Iodine trapped by the copper vacancy in copper dialuminide (I4/mcm, no. 140) was studied in r²SCAN+rVV10 on rescaled r²SCAN geometries (remark: not checked against measurements; the small cell strains the interstitial, raising its energy), where its base-10 logarithm of the number of vacancies per host atom needed to bind half of the iodine atoms at 100 °C equals -30.9, its base-10 logarithm of the number of vacancies per host atom needed to bind half of the iodine atoms at 400 °C equals -17.4 and its base-10 logarithm of the number of vacancies per host atom needed to bind half of the iodine atoms at 800 °C equals -11.2.

A complex of substitutional O on the As site and H at an interstitial site in gallium arsenide (charge +2, atom: O with 1 H at 0.98 Å and 2 Ga at 2.05 to 2.06 Å, part of the defect) was studied in r²SCAN ΔSCF (remark: such values missed their lab check; one k-point can split like atoms by about 0.3 eV), where its O 1s core-level shift with respect to O_As in the +1 charge state equals 1.66 eV, its O 1s initial-state CLS vs. O_As (q = +1) equals 0.73 eV and its final-state contribution to the O 1s core-level shift relative to O on the As site in charge state +1 equals 0.93 eV.